(10$\bar{1}$1)-oriented Ca1 Ni8 Sc3 surface (space group R3m), non-spin-polarized | DFT-r2SCAN | surface energy per unit area: 1.75 J m⁻²
(112)-oriented Ag1 Ba1 F1 Te1 surface (space group P4/nmm) | r2SCAN+rVV10 | surface energy per unit area: 0.61 J m⁻²
(11$\bar{2}$6)-oriented As4 Ga4 S1 Zn1 surface (space group R3m) | r2SCAN+rVV10 (remark: may be polar) | surface energy per unit area: 1.05 J m⁻²
(01$\bar{1}$)-oriented Ca1 Ni1 O8 P2 Sr1 surface (space group P$\bar{1}$) | r2SCAN+U | surface energy per unit area: 0.49 J m⁻²
Cs2AgSbBr6 double perovskite (space group Fm-3m), (221) surface | r2SCAN+rVV10 | surface energy per unit area: 0.28 J m⁻²
(010)-oriented Al1 Au3 Mn1 surface (space group P2$_1$/m) | DFT-r2SCAN | surface energy per unit area: 0.92 J m⁻²
(111)-oriented Ga1 Sc1 surface (space group Cmcm) | DFT-r2SCAN | surface energy per unit area: 1.25 J m⁻²
imiterite (Ag$_2$HgS$_2$) (space group P2$_1$/c), (10$\bar{1}$) facet | r2SCAN+rVV10 | surface energy per unit area: 0.55 J m⁻²
(10$\bar{1}$2)-oriented Li2 Se2 surface (space group P6$_3$/mmc) | DFT-r2SCAN | surface energy per unit area: 0.35 J m⁻²
(110)-oriented Au1 Mn1 surface (space group P4/mmm) | DFT-r2SCAN | surface energy per unit area: 1.17 J m⁻²
Mo2SiO8 (space group P2/c), (10-2) surface | DFT-r2SCAN | surface energy per unit area: 0.30 J m⁻²
(20$\bar{1}$)-oriented Bi2 Pd3 Sr1 surface (space group C2/m) | r2SCAN+rVV10 | surface energy per unit area: 0.84 J m⁻²
(11$\bar{2}$3)-oriented Cu3 La1 S3 surface (space group R$\bar{3}$) | DFT-r2SCAN | surface energy per unit area: 0.39 J m⁻²
Cu3SbTe4 (space group I-42m), (112) surface | DFT-r2SCAN | surface energy per unit area: 0.29 J m⁻²
Sc2GeP (space group Cmcm), (010) surface | DFT-r2SCAN | surface energy per unit area: 1.04 J m⁻²
(21$\bar{3}$1)-oriented Rh6 Si4 Sr1 surface (space group P$\bar{6}$m2) | DFT-r2SCAN | surface energy per unit area: 1.91 J m⁻²
(131)-oriented Cu1 O1 Ti3 surface (space group Cmcm) | DFT-r2SCAN | surface energy per unit area: 2.08 J m⁻²
Pd4AuB (space group C2/m), (31-2) surface | DFT-r2SCAN | surface energy per unit area: 1.41 J m⁻²
(31$\bar{1}$)-oriented O11 Sr4 V4 surface (space group C2/m) | DFT-r2SCAN | surface energy per unit area: 1.05 J m⁻²
(010)-oriented Ge2 Zr1 surface (space group Cmcm) | DFT-r2SCAN | surface energy per unit area: 1.36 J m⁻²
(116)-oriented Bi2 O2 Te1 surface (space group I4/mmm) | r2SCAN+rVV10 | surface energy per unit area: 0.61 J m⁻²
(010)-oriented Pd1 Sc1 Zn1 surface (space group Cmcm) | DFT-r2SCAN | surface energy per unit area: 1.46 J m⁻²
BaZn(BO3)F (space group P-6), (0001) surface | r2SCAN+rVV10 (remark: may be polar) | surface energy per unit area: 1.35 J m⁻²
(100)-oriented sulvanite-type Cu$_3$TaSe$_4$ surface (space group P$\bar{4}$3m) | r2SCAN+rVV10 (remark: may be polar) | surface energy per unit area: 0.78 J m⁻²
(061)-oriented Ga6 Li5 surface (space group Cmmm) | DFT-r2SCAN | surface energy per unit area: 0.63 J m⁻²
(10$\bar{1}$0)-oriented Cu2 Pb1 S4 Si1 surface (space group P3$_2$21) | DFT-r2SCAN | surface energy per unit area: 0.36 J m⁻²
(21$\bar{3}$1)-oriented Ir1 O6 Y3 surface (space group R$\bar{3}$) | DFT-r2SCAN (remark: may be polar) | surface energy per unit area: 1.35 J m⁻²
(041)-oriented Al2 Ni5 Zn1 surface (space group Pbam), non-spin-polarized | r2SCAN+rVV10 | surface energy per unit area: 2.28 J m⁻²
(132)-oriented As3 In5 Se3 surface (space group Pmm2) | r2SCAN+rVV10 | surface energy per unit area: 0.63 J m⁻²
(103)-oriented Au1 In3 Zr4 surface (space group P4/mmm) | r2SCAN+rVV10 | surface energy per unit area: 1.71 J m⁻²
(130)-oriented Ge6 Mg5 Pr4 surface (space group Cmc2$_1$) | DFT-r2SCAN | surface energy per unit area: 0.97 J m⁻²
(115)-oriented Ge3 Si1 Ti2 surface (space group Amm2) | DFT-r2SCAN | surface energy per unit area: 1.37 J m⁻²